We ran transition-state theory on HSE06-D3(BJ)//r2SCAN+rVV10 with a ωB97M-V cluster correction on the reaction WF6 → WF5* + F* (dissociative adsorption) on adsorbate-free α-quartz SiO₂(0001) slab capped by siloxane linkages (1.44 nm² cell) (remark: r2SCAN+rVV10 missed its lab check on barriers; may be largely strain) and found that its log10 of the rate of crossing the barrier in s⁻¹ (from the gas at 1 Torr, per free site, 100 °C) is -31.0, its log10 of the rate of crossing the barrier in s⁻¹ (from the gas at 1 Torr, per free site, 200 °C) is -24.3, its log10 of the rate of crossing the barrier in s⁻¹ (from the gas at 1 Torr, per free site, 300 °C) is -19.9, its log10 of the rate of crossing the barrier in s⁻¹ (from the gas at 1 Torr, per free site, 400 °C) is -16.7, its log10 of the rate constant of crossing the barrier in s⁻¹ (from the adsorbed state, 100 °C) is -24.0 and its log10 of the rate constant of crossing the barrier in s⁻¹ (from the adsorbed state, 200 °C) is -16.6. When the reaction Ni(CH2CHCH2)(Cp)* → Ni(cyclo[CCHCHCHCH])(CH2CHCH2)* + H* on Ni/Si-terminated NiSi(111) precovered with 2.6 N(CH3)2 per nm² (1.16 nm² cell) is calculated with rev-vdW-DF2 (remark: the barrier may be too high, as the path starts above the reactants' lowest state; the layer rearranges into a higher form than its reference, and a lower one may exist), the C-H distance in the transition state (breaking bond) is 1.85 Å, the magnitude of the transition state's imaginary frequency (rigid slab) is 577 cm-1, the net Bader charge on the adsorbate in the transition state is -1.14 e and the zero-point correction to the forward barrier is -0.15 eV. We ran HSE06 on an interstitial rhodium atom (Rhᵢ) in α-Al₂O₃ (charge +1, spin 1, about S6 symmetry, nucleus: Al with 6 O at 1.85 to 1.97 Å, 6.61 Å from the atom with the most spin, mean of 6 alike) (remark: the isotropic part lacks core polarization) and found that its isotropic ²⁷Al hyperfine coupling a is 0.44 MHz and its axial ²⁷Al hyperfine coupling b (A∥ = a + 2b) is 0.10 MHz. We ran HSE06 on rhenium at the aluminum position (Re_Al) in AlN (charge -1, spin 5/2, about C3v symmetry, nucleus: N with 3 Al at 1.84 to 1.85 Å and 1 Re at 2.15 Å, 2.15 Å from the atom with the most spin, mean of 3 alike) and found that its net p spin on the atom (in its PAW sphere) is 0.077 electrons. We ran DD-r2SCAN on titanium at the silicon position (Ti_Si) in sinoite (Si₂N₂O) (net spin 0 μB at charge 0 and 1 μB at charge -1) and found that its mass-weighted displacement ΔQ between the charge states (0/-1) is 1.70 amu^½ Å and its largest displacement of an atom between the charge states (0/-1) is 0.22 Å. We ran RPBE at r2SCAN's lattice on Sc on Ga's site next to Si on Ga's site in wurtzite GaN [P63mc] (charge +1, C1 symmetry, local vibrational mode: the 3rd highest of 7, mainly a stretch of N-Si) (remark: may lie within the host's longitudinal optical band) and found that its harmonic wavenumber is 769 cm-1. We ran HSE06 on extra H atom at an interstitial site near the amorphous Al₂O₃/amorphous SiO₂ interface (0.7 Å into the amorphous SiO2 from interface 1, bonded to 1 O at charge +1, bonded to 2 Al at charge -1) (remark: one site in one model) and found that its net spin moment (charge state 0) is 1 μB, its intrinsic atomic orbital (IAO) charge of the H atom (charge state 0) is 0.08 e and its largest Hirshfeld spin of one atom, on H (charge state 0) is 0.68 μB. When P21/c Hf₀.₇₅Zr₀.₂₅O₂ with 6.25% of the cations replaced by Sr, charge-balanced by O vacancies at 3.12% site concentration (stress-free, one quasi-random Hf23Zr7Sr2O62 cell) is calculated with r2SCAN+rVV10 (remark: not checked against measurements), the energy relative to the polar Pca21 phase is -17.9 meV per formula unit. We ran r2SCAN on an In atom (bonded to 5 O; 2.67 Å from the defect) at interstitial H (charge +1; as a hydroxyl; nearest metals Ga at 2.5 Å, In at 2.7 Å, In at 2.8 Å, Ga at 3.1 Å and In at 3.1 Å) in amorphous In-Ga oxide (In:Ga = 2:1) (remark: not checked against measurements; a learned potential made the glass; includes a lasting rearrangement of the glass; without the cell's charged background, about 0.2 eV higher per unit of positive charge; with the core hole its sign may differ) and found that its initial-state In 1s binding-energy shift (relative to its element's mean in the defect-free film) is 0.54 eV and its initial-state In 1s binding-energy shift (relative to the same atom without the defect) is 0.16 eV. We ran rev-vdW-DF2 on the band of the antisymmetric La-F stretch of F bonded to three La (mixed with the antisymmetric La-F stretch of F bonded to four La; La-F stretch of F bonded to three La; 4 modes per cell) on fluorinated hexagonal La2O3(0001), with 15.0 F per nm² (1.2 nm² cell) (remark: such values missed their lab check in r2SCAN+rVV10; one of several forms of this termination; less sure, as it couples to atoms that were held) and found that its harmonic wavenumber (intensity-weighted mean) is 312 cm-1. We ran HSE06 band edges on the r2SCAN+rVV10 line-up on ferroelectric t-PbZr₀.₅Ti₀.₅O₃(001) (P4mm) between (001)-oriented vanadium plates with no voltage across them (17 cation planes thick, ending in (Zr,Ti)O2, ordered alloy, bcc V strained to fit the film, abrupt single-domain model) (remark: this method missed its lab check; the electrode is strained by up to 5.3%; carriers spilled into the film in r2SCAN+rVV10, so barriers and fields reflect a pinned band edge, not the interface; electrons in the film probably pin an interface's barrier) and found that its electron barrier (interface that the polarization points away from) is 0.35 eV, its electron barrier (interface that the polarization points toward) is 0.10 eV, its hole barrier (interface that the polarization points away from) is 3.17 eV and its hole barrier (interface that the polarization points toward) is 3.42 eV. When an O atom (bonded to 2 Hf at 2.07 to 2.39 Å and 2 Zr at 2.21 to 2.26 Å; 2.3 Å from the defect's centre; 5.4 Å into the orthorhombic Hf0.5Zr0.5O2 from the interface) at an O vacancy (charge +2; 4.5 Å into the orthorhombic Hf0.5Zr0.5O2 from the interface) in a stack of orthorhombic Hf0.5Zr0.5O2(100) on amorphous SiO2 is calculated with HSE06 ΔSCF (remark: atoms' shifts narrowly missed their lab check; one small model of the interface; the alloy is an ordered stand-in), the core-level O 1s binding-energy shift (relative to the same atom without the defect) is 0.49 eV. We ran r2SCAN ΔSCF on r2SCAN+rVV10 geometries on a C atom (bonded to 3 H and N; one of 2 alike) of intact adsorbed HNMe2 on amorphous Si₃N₄ with surface densities of 4.3 F per nm² and 4.3 NH per nm² (coverage 0.86 per nm²) (remark: its lab check passed, but had no case like this; one small patch, and a learned potential made the glass; the surface is metastable, as it has a lower form) and found that its core-level C 1s binding energy (from the vacuum level of the adsorbate-free surface, calibrated to one measured line) is 291.52 eV. When the reaction HCl(g) → Cl* + H* (dissociative adsorption) at two atoms of one trimer (bare As and bare As) on bare InAs(111)B surface in its (2×2) phase (1.92 nm² cell) is calculated with transition-state theory on HSE06-D3(BJ)//r2SCAN+rVV10 (remark: r2SCAN+rVV10 missed its lab check on barriers; a lower path may exist), the log10 of the rate of crossing the barrier in s⁻¹ (from the gas at 1 Torr, per free site, 400 °C) is -4.4, the log10 of the rate of crossing the barrier in s⁻¹ (from the gas at 1 Torr, per free site, 550 °C) is -3.0, the log10 of the rate of crossing the barrier in s⁻¹ (from the gas at 1 Torr, per free site, 700 °C) is -2.0, the log10 of the rate constant of crossing the barrier in s⁻¹ (from the adsorbed state, 400 °C) is 2.2, the log10 of the rate constant of crossing the barrier in s⁻¹ (from the adsorbed state, 550 °C) is 4.1 and the log10 of the rate constant of crossing the barrier in s⁻¹ (from the adsorbed state, 700 °C) is 5.3. We ran r2SCAN on Pd at the Σ11 (332)[1-10] symmetric tilt grain boundary in fcc Cu (one solute atom per 1.20 nm²) (remark: only its sign was checked against measurements) and found that its Rice-Wang change in the work of separation per solute atom (negative if embrittling) (solute at its most stable site on either fracture surface) is 0.08 eV and its change in the work of separation per area (solute at its most stable site on either fracture surface) is 0.01 J/m². We ran r2SCAN+rVV10//rev-vdW-DF2 on N,N'-dimethylacetamidinate detachment from adsorbed Al(Me-amd)(CH₃) on cobalt (0001), leaving Al(CH₃)* and Me-amd* (Me-amd: N,N'-dimethylacetamidinate) (remark: the same calculation in rev-vdW-DF2 missed its lab check) and found that its activation barrier from the adsorbed reactant is 0.49 eV. When an O atom (of a hydroxyl; neighbours Ga at 1.88 Å (which has 4 O), Ga at 1.88 Å (5 O); H at 1.015 Å; 1.01 Å from the defect) at interstitial H (charge -1; as a hydroxyl; nearest metals Ga at 2.4 Å, Ga at 2.4 Å, Ga at 2.5 Å, Ga at 3.0 Å and Ga at 3.2 Å) in Ga₂O₃ with an amorphous structure is calculated with r2SCAN ΔSCF (remark: a learned potential made the glass; metals trap two of the electrons; without the cell's charged background, about 0.2 eV higher per unit of positive charge), the core-level O 1s binding-energy shift (relative to its element's mean in the defect-free film) is 1.47 eV. When bismuth diffusion by exchange with a vacancy in Ru₂Al₃ [I4/mmm] (on Al's site, paired with a vacancy of Al) is calculated with r2SCAN, the Bader charge of Bi (at the transition state) is -0.30 e, the magnetic moment of Bi (at the transition state) is 0 μB, the relaxation volume (at the transition state) is 6.0 Å³, the shortest Bi-Ru distance (at the transition state) is 2.62 Å and the shortest Bi-Al distance (at the transition state) is 2.69 Å. When the gas-phase dissociative ionization e⁻ + ZrCl3(hfac) → ZrCl2(hfac) + Cl⁺ + 2 e⁻ (hfac: hexafluoroacetylacetonato) is calculated with ωB97M-V//ωB97X-D3(BJ) (remark: not checked against measurements), the thermochemical threshold energy at 0 K is 16.69 eV. We ran ωB97M-V/SMD//B3LYP-D4 on aqueous F⁻-assisted H₂O₂ oxidation of the Si-Si bond of Si(SiH₃)₂F-SiH₃, a cluster model for silicon (3 further explicit waters, etchant at 1 mol/L, its parts already together, multistep oxidation) (remark: this method missed its lab check) and found that its Gibbs energy barrier at 25 °C (largest rise from the reactants or any minimum reached first) is 50.2 kJ/mol and its log10 of the Eyring rate per bond in s⁻¹ (25 °C, 1 mol/L of preassociated etchant) is 4.0. When the band of the antisymmetric C-H stretch of CH3 bonded to Si (2 modes per cell) at the reacting site before the step F* + SiMe3* → SiMe3F (earlier: SiMe3F dissociates at its bond to F) on pristine Mo(110) (1.1 nm² cell) is calculated with rev-vdW-DF2 (remark: such values missed their lab check in r2SCAN+rVV10), the harmonic wavenumber (intensity-weighted mean) is 3001 cm-1. We ran rev-vdW-DF2 on substitutional Pd at the Al site 4.1 Å below the Al/Co-terminated CoAl(110) surface and found that its height of Pd above the clean surface's top atoms is -4.10 Å, its displacement of Pd from the lattice site is 0.03 Å, its distance from Pd to the nearest Co is 2.51 Å, its distance from Pd to the nearest Al is 2.79 Å, its Bader charge of Pd is -0.74 e and its largest displacement of a host atom is 0.09 Å. We ran r2SCAN with HSE06 band edges on manganese at the lithium position (Mn_Li) in trigonal LiNbO₃ (in the growth that favours it most, with chemical potentials relative to the elements of -0.5 eV for Mn and -1.75 eV for Li) (remark: not checked against measurements) and found that its formation energy with Fermi level at valence band top (charge -2) is 10.48 eV and its formation energy with Fermi level in mid gap is -2.01 eV. When a lone Rh adatom on an Mn-doped Rh(111) surface (1/4 of top-layer sites substituted) is calculated with transition-state theory on RPBE with PBEsol's prefactor (remark: not checked against measurements; the program warned about an electronic state; the added element's arrangement is assumed; only a scale, as the barrier is under 3 kT), the rate per path of hopping in the easiest direction (400 °C) is 1e+11 s⁻¹. When antimony at the yttrium position (Sb_Y) in cubic Y₂O₃ (charge +1, spin 1/2, on the Y site with 6 O at a mean 2.28 Å, about C3 symmetry, nucleus: Y with 6 O at 2.23 to 2.40 Å, 3.52 Å from the atom with the most spin, mean of 3 alike) is calculated with PBEsol on HSE06 geometries (remark: this charge is never the stable one; the isotropic part lacks core polarization), the isotropic ⁸⁹Y hyperfine coupling a is -2.59 MHz and the axial ⁸⁹Y hyperfine coupling b (A∥ = a + 2b) is -0.17 MHz. When a freestanding 0.45 nm thick membrane with (100) surface orientation, made of TaC [Fm3̄m] (2 atomic layers, 300 K, current along [011]) is calculated with PBEsol + non-self-consistent spin-orbit coupling on rescaled r2SCAN geometries (remark: not checked against measurements), the ballistic conductance per width (Fermi level shifted by -0.2 eV) is 5.66 G₀/nm, the ballistic conductance per width (Fermi level shifted by -0.1 eV) is 5.82 G₀/nm, the ballistic conductance per width (Fermi level shifted by +0.1 eV) is 6.42 G₀/nm and the ballistic conductance per width (Fermi level shifted by +0.2 eV) is 6.62 G₀/nm. When the gas-phase dissociative ionization e⁻ + Ni(CO)2(NCMe) → Ni(CO)(NCMe) + CO⁺ + 2 e⁻ (NCMe: acetonitrile) is calculated with PBE0-D3(BJ)//ωB97X-D3(BJ) (remark: not checked against measurements), the thermochemical threshold energy at 0 K is 15.28 eV. When the gas-phase reaction CF2C(OH)CHC(CF3)OH → CF2CCHC(CF3)O + H2O is calculated with optB88-vdW//PBE0-D3(BJ) (remark: the same calculation in ωB97M-V missed its lab check on main-group barriers), the activation enthalpy at 298 K (one step) is 151.0 kJ/mol. We ran rev-vdW-DF2 on the reaction HCl* → Cl* + H* on Ni-terminated δ-Ni2Si(100) (axes b < a < c) precovered with 2.9 PF3 per nm² (1.05 nm² cell) (remark: this method missed its lab check on clean surfaces' barriers) and found that its activation barrier from the adsorbed reactant is 0.08 eV and its reverse activation barrier from the separately adsorbed products is 1.09 eV. We ran HSE06 on r2SCAN geometries on an interstitial Mo in organosilicate glass (SiCOH) with CH₂ making up a quarter of the inter-silicon bridges (charge 0, mean over cells) (remark: not checked against measurements; the glass is a bond-switching model; a lower path may be missing) and found that its barrier to migrate 10 Å from its lowest site is 2.46 eV. We ran r2SCAN on Coᵢ diffusion in monoclinic ZrO₂ (path: the lowest for long-range travel within one plane, charge +3) (remark: a change of spin could lower the barrier; not checked against measurements) and found that its migration barrier is 3.18 eV. When MoOCl₄ on an unpassivated Ge(100) wafer surface, p(2×2) with buckled dimers (coverage 0.78 per nm², reacted: split into MoOCl3 (on Ge) and Cl (on Ge), 1 Mo-Cl bond opened) is calculated with r2SCAN+rVV10 (remark: this method missed its lab check; other products may be lower), the reactive adsorption energy from the gas (negative if exothermic) is -2.95 eV.